## monoclinic HfO₂ [P2₁/c], V_O center, on O bonded to 4 Hf at 2.20 Å on average, magnetization 0 μB per cell at charge 0 and 1 μB per cell at charge -1
r2SCAN results
remark: the host also self-traps holes; such energies were too low in their lab check
photon energy of vertical emission on hole capture at charge -1, if radiative: 3.74 eV

## Y substituting for Hf paired with an O vacancy at the 180° domain wall on (010) in polar orthorhombic (Pca2₁) Hf₀.₅Zr₀.₅O₂, tetragonal pattern maintained, in-register polar layers, cation planes alternating along the c axis, defect charge +1, sites (0, 0, 0) and (-0.25, -0.25, 0.25) in nonpolar parent coordinates, O site with CN = 3, DW area per defect 53 Å²
LDA on r2SCAN+rVV10 geometries results
remark: not checked against measurements; uncorrected for its images' field, which can attract the wall
absolute value of the defect energy difference between the two domains: 0.053 eV

## Si₂N₂O, struck O lattice atom, single 13.1 eV recoil event, 200-atom sinoite supercell with a > b > c at 0 K, struck atom 2-fold coordinated by Si, momentum along [0.31 -1 -0.4], at 80° to the direction of a bonded atom, initial line of flight passing 0.8 Å from the N atom 4.1 Å ahead
r2SCAN molecular dynamics results
ΔE_pot at 27.98 fs (relative to the pristine crystal): 10.41 eV
ΔE_pot at 42.63 fs (relative to the pristine crystal): 11.20 eV
ΔE_pot at 63.68 fs (relative to the pristine crystal): 10.62 eV
ΔE_pot at 95.26 fs (relative to the pristine crystal): 9.64 eV
ΔE_pot at 140.87 fs (relative to the pristine crystal): 10.19 eV
ΔE_pot at 211.05 fs (relative to the pristine crystal): 9.49 eV

## monoclinic ZrO₂, Mo_Zr center, total magnetic moment 0 μB for q = +2 and 1 μB for q = +1
HISS results
remark: the host also self-traps holes; such values missed their lab check
photon energy of vertical emission on hole capture at charge +1, if radiative: 1.31 eV
vertical photoionization energy for hole emission from charge state +2: 3.39 eV